crystal	space group	case	functional	volumetric strain [%]
TaCo5Al4	P4/mmm	at 3 GPa	r²SCAN	-1.383